Simulation summary

crystal, case, functional, result
[In(C2H4NO2)2(H2O)2]⁺ cation in water, "octahedral, singlet, ligand bound by 2 amine N and 2 carboxyl O; ligand, in any protonation state: glycinate", ωB97M-V/SMD//B3LYP-D4 with no outer waters, intrinsic atomic orbital charge on In 1.59 e; mean intrinsic atomic orbital charge per glycinate ligand -0.47 e; mean intrinsic atomic orbital charge per water ligand 0.17 e; intrinsic atomic orbital charge on the most positive H 0.442 e
aqueous species In(CN)(H2O)6²⁺, "pentagonal bipyramidal, singlet, ligand bound by 1 C; ligand, in any protonation state: cyanide", ωB97M-V/SMD//B3LYP-D4 with no outer waters, intrinsic atomic orbital charge on In 1.54 e; intrinsic atomic orbital charge on the CN ligand -0.51 e; mean intrinsic atomic orbital charge per water ligand 0.16 e; intrinsic atomic orbital charge on the most positive H 0.446 e
aqueous-phase [In(C2H8N2)2(H2O)2]3+, "octahedral, singlet, ligand bound by 4 amine N; ligand, in any protonation state: ethylenediamine", ωB97M-V/SMD//B3LYP-D4 with no outer waters, intrinsic atomic orbital charge on In 1.55 e; mean intrinsic atomic orbital charge per ethylenediamine ligand 0.55 e; mean intrinsic atomic orbital charge per water ligand 0.17 e; intrinsic atomic orbital charge on the most positive H 0.439 e
[In(C3H5NO2S)(H2O)4]⁺ cation in water, "distorted octahedral, singlet, ligand bound by 1 amine N and 1 thiol S; ligand, in any protonation state: L-cysteinate", ωB97M-V/SMD//B3LYP-D4 with no outer waters, intrinsic atomic orbital charge on In 1.41 e; intrinsic atomic orbital charge on the L-cysteinate ligand -1.00 e; mean intrinsic atomic orbital charge per water ligand 0.15 e; intrinsic atomic orbital charge on the most positive H 0.441 e
aqueous [In(NCS)(H2O)5]²⁺, "octahedral, singlet, ligand bound by 1 N; ligand, in any protonation state: thiocyanate", ωB97M-V/SMD//B3LYP-D4 with no outer waters, intrinsic atomic orbital charge on In 1.70 e; intrinsic atomic orbital charge on the NCS ligand -0.65 e; mean intrinsic atomic orbital charge per water ligand 0.19 e; intrinsic atomic orbital charge on the most positive H 0.447 e
[In(C6H5O7)(H2O)3](aq), "octahedral, singlet, ligand bound by 1 alcohol O and 2 carboxyl O, protonated at carboxyl O; ligand, in any protonation state: citrate", ωB97M-V/SMD//B3LYP-D4 with no outer waters, intrinsic atomic orbital charge on In 1.63 e; intrinsic atomic orbital charge on the citrate ligand -2.18 e; mean intrinsic atomic orbital charge per water ligand 0.18 e; intrinsic atomic orbital charge on the most positive H 0.445 e
aqueous [In(C2H2O2S)(H2O)4]⁺, "distorted octahedral, singlet, ligand bound by 1 carboxyl O and 1 thiol S; ligand, in any protonation state: thioglycolate", ωB97M-V/SMD//B3LYP-D4 with no outer waters, intrinsic atomic orbital charge on In 1.44 e; intrinsic atomic orbital charge on the thioglycolate ligand -1.12 e; mean intrinsic atomic orbital charge per water ligand 0.17 e; intrinsic atomic orbital charge on the most positive H 0.443 e
[InCl(OH)(H2O)4]⁺ cation in water, "octahedrally coordinated, singlet spin state", ωB97M-V/SMD//B3LYP-D4 with no outer waters, intrinsic atomic orbital charge on In 1.51 e; intrinsic atomic orbital charge on the Cl ligand -0.53 e; mean intrinsic atomic orbital charge per water ligand 0.16 e; intrinsic atomic orbital charge on the hydroxide ligand -0.62 e; intrinsic atomic orbital charge on the most positive H 0.438 e
[In(C6H6NO6)(H2O)3](aq), "capped octahedral, singlet, ligand bound by 1 amine N and 3 carboxyl O; ligand, in any protonation state: nitrilotriacetate", ωB97M-V/SMD//B3LYP-D4 with no outer waters, intrinsic atomic orbital charge on In 1.54 e; intrinsic atomic orbital charge on the nitrilotriacetate ligand -2.02 e; mean intrinsic atomic orbital charge per water ligand 0.16 e; intrinsic atomic orbital charge on the most positive H 0.435 e
aqueous species In(C6H8N3O2)(H2O)3²⁺, "octahedral, singlet, ligand bound by 1 amine N, 1 carboxyl O and 1 ring N, protonated at ring N; ligand, in any protonation state: L-histidinate", ωB97M-V/SMD//B3LYP-D4 with no outer waters, intrinsic atomic orbital charge on In 1.62 e; intrinsic atomic orbital charge on the L-histidinate ligand -0.19 e; mean intrinsic atomic orbital charge per water ligand 0.19 e; intrinsic atomic orbital charge on the most positive H 0.447 e
aqueous [InF3(H2O)4], "pentagonal bipyramidal, singlet", ωB97M-V/SMD//B3LYP-D4 with no outer waters, intrinsic atomic orbital charge on In 1.66 e; mean intrinsic atomic orbital charge per F ligand -0.73 e; mean intrinsic atomic orbital charge per water ligand 0.13 e; intrinsic atomic orbital charge on the most positive H 0.430 e
aqueous species In(CHN4)(H2O)5²⁺, "octahedral, singlet, ligand bound by 1 ring N; ligand, in any protonation state: tetrazolate", ωB97M-V/SMD//B3LYP-D4 with no outer waters, intrinsic atomic orbital charge on In 1.69 e; intrinsic atomic orbital charge on the tetrazolate ligand -0.62 e; mean intrinsic atomic orbital charge per water ligand 0.19 e; intrinsic atomic orbital charge on the most positive H 0.449 e
aqueous [In(C3H6NO3)(H2O)4]²⁺, "octahedral, singlet, ligand bound by 1 amine N and 1 carboxyl O, protonated at alcohol O; ligand, in any protonation state: L-serinate", ωB97M-V/SMD//B3LYP-D4 with no outer waters, intrinsic atomic orbital charge on In 1.67 e; intrinsic atomic orbital charge on the L-serinate ligand -0.36 e; mean intrinsic atomic orbital charge per water ligand 0.17 e; intrinsic atomic orbital charge on the most positive H 0.447 e
[In(OH)2(H2O)4]⁺ cation in water, "octahedrally coordinated, singlet spin state", ωB97M-V/SMD//B3LYP-D4 with no outer waters, intrinsic atomic orbital charge on In 1.63 e; mean intrinsic atomic orbital charge per water ligand 0.15 e; mean intrinsic atomic orbital charge per hydroxide ligand -0.62 e; intrinsic atomic orbital charge on the most positive H 0.436 e
aqueous [In(NH3)3(OH)(H2O)2]²⁺, "octahedral, singlet", ωB97M-V/SMD//B3LYP-D4 with no outer waters, intrinsic atomic orbital charge on In 1.62 e; mean intrinsic atomic orbital charge per ammonia ligand 0.24 e; intrinsic atomic orbital charge on the hydroxide ligand -0.63 e; mean intrinsic atomic orbital charge per water ligand 0.15 e; intrinsic atomic orbital charge on the most positive H 0.434 e
aqueous species In(C3H5O3)(H2O)4²⁺, "octahedral, singlet, ligand bound by 1 alcohol OH and 1 carboxyl O, protonated at coordinated alcohol O; ligand, in any protonation state: L-lactate", ωB97M-V/SMD//B3LYP-D4 with no outer waters, intrinsic atomic orbital charge on In 1.71 e; intrinsic atomic orbital charge on the L-lactate ligand -0.5 e; mean intrinsic atomic orbital charge per water ligand 0.20 e; intrinsic atomic orbital charge on the most positive H 0.451 e
[In(OH)4]⁻(aq), "tetrahedral, S = 0", ωB97M-V/SMD//B3LYP-D4 with no outer waters, intrinsic atomic orbital charge on In 1.60 e; mean intrinsic atomic orbital charge per hydroxide ligand -0.65 e; intrinsic atomic orbital charge on the most positive H 0.378 e
aqueous species In(C2H4N4)(OH)(H2O)4²⁺, "octahedral, singlet, ligand bound by 1 ring N, protonated at ring N; ligand, in any protonation state: 3-amino-1,2,4-triazole", ωB97M-V/SMD//B3LYP-D4 with no outer waters, "intrinsic atomic orbital charge on In 1.62 e; intrinsic atomic orbital charge on the 3-amino-1,2,4-triazole ligand 0.32 e; mean intrinsic atomic orbital charge per water ligand 0.16 e; intrinsic atomic orbital charge on the hydroxide ligand -0.59 e; intrinsic atomic orbital charge on the most positive H 0.442 e"
aqueous species In(C7H5O2)(H2O)5²⁺, "octahedral, singlet, ligand bound by 1 carboxyl O; ligand, in any protonation state: benzoate", ωB97M-V/SMD//B3LYP-D4 with no outer waters, intrinsic atomic orbital charge on In 1.71 e; intrinsic atomic orbital charge on the benzoate ligand -0.58 e; mean intrinsic atomic orbital charge per water ligand 0.17 e; intrinsic atomic orbital charge on the most positive H 0.448 e
[In(C4H5NO4)(H2O)4]⁺ cation in water, "capped trigonal prismatic, singlet, ligand bound by 1 amine N and 2 carboxyl O; ligand, in any protonation state: iminodiacetate", ωB97M-V/SMD//B3LYP-D4 with no outer waters, intrinsic atomic orbital charge on In 1.58 e; intrinsic atomic orbital charge on the iminodiacetate ligand -1.24 e; mean intrinsic atomic orbital charge per water ligand 0.16 e; intrinsic atomic orbital charge on the most positive H 0.438 e
aqueous [In(C2H6O7P2)(H2O)4]⁺, "octahedral, singlet, ligand bound by 2 phosphoryl O, protonated at alcohol O and phosphoryl O ×2; ligand, in any protonation state: 1-hydroxyethane-1,1-diphosphonate", ωB97M-V/SMD//B3LYP-D4 with no outer waters, "intrinsic atomic orbital charge on In 1.65 e; intrinsic atomic orbital charge on the 1-hydroxyethane-1,1-diphosphonate ligand -1.26 e; mean intrinsic atomic orbital charge per water ligand 0.15 e; intrinsic atomic orbital charge on the most positive H 0.448 e"
[In(C2H3O2)(OH)(H2O)4]⁺ cation in water, "octahedral, singlet, ligand bound by 1 carboxyl O; ligand, in any protonation state: acetate", ωB97M-V/SMD//B3LYP-D4 with no outer waters, intrinsic atomic orbital charge on In 1.63 e; intrinsic atomic orbital charge on the acetate ligand -0.59 e; mean intrinsic atomic orbital charge per water ligand 0.14 e; intrinsic atomic orbital charge on the hydroxide ligand -0.61 e; intrinsic atomic orbital charge on the most positive H 0.440 e